Compound & Space group & System & Functional & Modal KE fraction (O neighbour, 1.67 Å from defect Si) & Mode kinetic energy fraction on the defect Si & Modal KE fraction (O neighbour, 1.74 Å from defect Al) & Mode kinetic energy fraction on the defect Al & Fraction of the mode's kinetic energy on an O atom 1.66 Å from the defect's Si (larger fraction of 2 such atoms) & Mode kinetic energy fraction on O at 1.66 Å from the defect Si atom (lower value of 2 such neighbors) \\
\hline
InGaZnO₄ & P2/m & Al–Si defect pair (Al_{Ga}–Si_{Ga}), Ga and Zn ordered in rows, charge +1, C1 but nearly Cs symmetry, local vibrational mode: the 3rd highest of 6 & r²SCAN & 0.62 & 0.16 & 0.05 & 0.04 & 0.04 & 0.04 \\